Task: estimate the PBE result for RbAuC2N2 (R-3, #148).
Answer: m_e* 0.75 m_0